First-principles data

Within HSE06 hybrid DFT, Si on Al's site next to Si on Al's site in θ-Al2O3 (space group C2/m) (charge +1, spin 1/2, on the Al site with 4 O at a mean 1.77 Å and the Al site with 4 O at a mean 1.77 Å, about Cs symmetry, nucleus: O with 2 Si at 1.73 Å and 1 Al at 1.88 Å, 1.73 Å from the atom with the most spin) (remark: this charge is never the stable one) is found to have a Fermi contact hyperfine coupling a_iso of ¹⁷O of -175 MHz, a uniaxial hyperfine constant b of the oxygen-17 nucleus (A∥ = a + 2b) of -18.7 MHz, an oxygen-17 quadrupole coupling constant (QCC) of 4.94 MHz, an asymmetry parameter η of 0.27, a N↑ − N↓ in the atom's Voronoi cell of 0.126 electrons and an atomic s spin population ρs (PAW sphere) of 0.018 electrons.